the study of doping limits (r²SCAN, against HSE06's band edges) gives RbMgP (rubidium magnesium phosphide) (P4/nmm, No. 129) an n-type dopability limit below the conduction-band minimum (CBM) of 0.04 eV and a p-type doping limit relative to the valence band maximum of -0.27 eV.
the study of doping limits (r²SCAN+rVV10, against HSE06's band edges) predicts that Y3AlSe6 (yttrium aluminum selenide) (Cmc2_1, No. 36) has an n-type dopability limit below the conduction-band minimum (CBM) of 0.016 eV and a p-type doping limit relative to the valence band maximum of 0.14 eV.
the study of doping limits (r²SCAN, against HSE06's band edges) gives theta-Al2O3 an n-type dopability limit below the conduction-band minimum (CBM) of 0.47 eV and a p-type doping limit relative to the valence band maximum of 0.48 eV.
the study of doping limits (r²SCAN+rVV10, against HSE06's band edges) predicts that ErSeBr (Pmmn, No. 59) has an n-type dopability limit below the conduction-band minimum (CBM) of -0.46 eV and a p-type doping limit relative to the valence band maximum of 0.58 eV.
the study of doping limits (r²SCAN, against HSE06's band edges) gives PbSbO2I (I4mm) an n-type dopability limit below the conduction-band minimum (CBM) of 1.62 eV and a p-type doping limit relative to the valence band maximum of 1.22 eV.
the study of doping limits (r²SCAN, against HSE06's band edges) predicts that chalcopyrite ZnSnAs2 (I-42d) has an n-type dopability limit below the conduction-band minimum (CBM) of -0.40 eV and a p-type doping limit relative to the valence band maximum of -0.25 eV.
the study of doping limits (r²SCAN, against HSE06's band edges) gives kesterite Ag2ZnSiS4 an n-type dopability limit below the conduction-band minimum (CBM) of 1.19 eV, a p-type doping limit relative to the valence band maximum of 0.24 eV and a doping limit (lesser of n-type and p-type) of 0.24 eV.
the study of doping limits (r²SCAN, against HSE06's band edges) gives InVO4 (Cmcm) an n-type dopability limit below the conduction-band minimum (CBM) of 0.11 eV and a p-type doping limit relative to the valence band maximum of 1.45 eV.